Calculated properties

| Formula | Space group | Method | Result |
|---|---|---|---|
| orthorhombic copper tin fluoride (Cu$_3$SnF$_8$) | C222 | DFT (r2SCAN) | electronic density of states N(E$_F$) with SO coupling 0.53 per eV per atom |
| rhombohedral intermetallic Pd$_{12}$Cu$_6$Bi | R-3 | DFT (r2SCAN) | electronic density of states N(E$_F$) with SO coupling 0.62 per eV per atom |
| Li2Cu2UTe4 | C2/m | r2SCAN+rVV10 | electronic density of states N(E$_F$) with SO coupling 0.29 per eV per atom |
| orthorhombic intermetallic ZrPt$_4$ | Imma | DFT (r2SCAN) | electronic density of states N(E$_F$) with SO coupling 0.56 per eV per atom; SOC-corrected cohesive energy 6.07 eV atom⁻¹ |
| orthorhombic YAuGeTe$_3$ | Cmcm | r2SCAN+rVV10 | electronic density of states N(E$_F$) with SO coupling 0.13 per eV per atom |
| tetragonal calcium iron iridium silicide (CaFeIrSi$_2$) | I-4m2 | DFT (r2SCAN) | electronic density of states N(E$_F$) with SO coupling 0.39 per eV per atom; SOC-corrected cohesive energy 5.15 eV atom⁻¹ |
| tetragonal intermetallic Sc$_2$PtAg | P4/mmm | DFT (r2SCAN) | electronic density of states N(E$_F$) with SO coupling 0.59 per eV per atom |
| Mg2IrAg | P4/mmm | DFT (r2SCAN) | electronic density of states N(E$_F$) with SO coupling 0.30 per eV per atom |
| TlMnSeF2 | P4/mmm | DFT (r2SCAN) | electronic density of states N(E$_F$) with SO coupling 0.21 per eV per atom |
| RuCuSn4 | I4/mcm | DFT (r2SCAN) | electronic density of states N(E$_F$) with SO coupling 0.43 per eV per atom |
| tetragonal intermetallic ScIr$_2$Ga | P4/mmm | DFT (r2SCAN) | electronic density of states N(E$_F$) with SO coupling 0.28 per eV per atom |
| orthorhombic ordered BaSn$_{0.5}$Ge$_{0.5}$ | Amm2 | DFT (r2SCAN) | electronic density of states N(E$_F$) with SO coupling 0.25 per eV per atom |
| tetragonal intermetallic SrPtIn$_3$ | I4mm | DFT (r2SCAN) | electronic density of states N(E$_F$) with SO coupling 0.42 per eV per atom |
| monoclinic europium osmium boride (Eu$_2$Os$_3$B$_5$) | C2 | DFT (r2SCAN) | electronic density of states N(E$_F$) with SO coupling 0.70 per eV per atom |
| tetragonal francium gold oxide (Fr$_2$AuO$_2$) | I4/mmm | r2SCAN+rVV10 | electronic density of states N(E$_F$) with SO coupling 0.44 per eV per atom |
| monoclinic Sn$_4$PSe$_3$ | P2/c | r2SCAN+rVV10 | electronic density of states N(E$_F$) with SO coupling 0.34 per eV per atom |
| orthorhombic intermetallic IrIn$_2$Sn | Cmcm | DFT (r2SCAN) | electronic density of states N(E$_F$) with SO coupling 0.35 per eV per atom |
| cubic scandium iridium boride (Sc$_2$Ir$_6$B) | Fm-3m | DFT (r2SCAN) | electronic density of states N(E$_F$) with SO coupling 0.44 per eV per atom; SOC-corrected cohesive energy 6.64 eV atom⁻¹ |
| tetragonal intermetallic TaCu$_5$Au$_4$ | P4/mmm | DFT (r2SCAN) | electronic density of states N(E$_F$) with SO coupling 0.37 per eV per atom |
| orthorhombic intermetallic BaBi$_3$ | Cmcm | r2SCAN+rVV10 | electronic density of states N(E$_F$) with SO coupling 0.58 per eV per atom |
| tetragonal intermetallic Mg$_5$Ga$_2$Bi | I4/mcm | DFT (r2SCAN) | electronic density of states N(E$_F$) with SO coupling 0.41 per eV per atom |
| rhombohedral Sb$_{10}$Se$_3$ | R-3m | r2SCAN+rVV10 | electronic density of states N(E$_F$) with SO coupling 0.07 per eV per atom |
| monoclinic gold germanide (Au$_2$Ge) | C2/m | DFT (r2SCAN) | electronic density of states N(E$_F$) with SO coupling 0.36 per eV per atom |
| trigonal NiPo$_2$ | P-3m1 | r2SCAN+rVV10 | electronic density of states N(E$_F$) with SO coupling 0.57 per eV per atom |
| tetragonal intermetallic CoPt$_9$Ga$_2$ | P4/mmm | DFT (r2SCAN) | electronic density of states N(E$_F$) with SO coupling 0.70 per eV per atom |
| orthorhombic barium bismuth oxide (Ba$_5$Bi$_3$O$_{11}$) | Amm2 | DFT (r2SCAN) | electronic density of states N(E$_F$) with SO coupling 0.02 per eV per atom |
| Ba3PaZr2O9 | P-3m1 | DFT (r2SCAN) | electronic density of states N(E$_F$) with SO coupling 0.21 per eV per atom |
| rhombohedral ordered ScHf$_{0.5}$Zr$_{0.5}$ | R3m | DFT (r2SCAN) | electronic density of states N(E$_F$) with SO coupling 1.23 per eV per atom; SOC-corrected cohesive energy 4.84 eV atom⁻¹ |
| Sr3Ca3Au4 | Amm2 | DFT (r2SCAN) | electronic density of states N(E$_F$) with SO coupling 0.66 per eV per atom |
| tetragonal scandium tin nitride (Sc$_7$Sn$_3$N$_2$) | I4/mmm | DFT (r2SCAN) | electronic density of states N(E$_F$) with SO coupling 0.52 per eV per atom |
| tetragonal intermetallic VCr$_3$Ir$_4$ | I4/mmm | DFT (r2SCAN) | electronic density of states N(E$_F$) with SO coupling 0.80 per eV per atom; SOC-corrected cohesive energy 5.41 eV atom⁻¹ |
| WCr7 | R-3m | DFT (r2SCAN) | electronic density of states N(E$_F$) with SO coupling 0.13 per eV per atom; SOC-corrected cohesive energy 3.92 eV atom⁻¹ |